Calculated properties

According to GFN1-xTB (tight binding), Mo4S6SeTe (Pm) (+0.75% [010]/[001] shear strain) (remark: doubtful: it relaxed to a cell whose proportions differ from the given one's by over 8%) has a hole mass (harmonic mean over directions) of 1.203 m_e, an energy relative to the unstrained cell of 0.032 meV/atom and a shear stress of 0.079 GPa. According to LDA (VWN), LiScBr4 (Cmmm) has a hole mass (harmonic mean over directions) of 1.239 m_e. At the DFT-LDA level, MgZnF4 (Cmmm) shows a hole mass (harmonic mean over directions) of 1.984 m_e. At the GGA-PBEsol level, Mg2ZrSnO6 (Fm-3m) (remark: doubtful) shows a hole mass (harmonic mean over directions) of 1.497 m_e.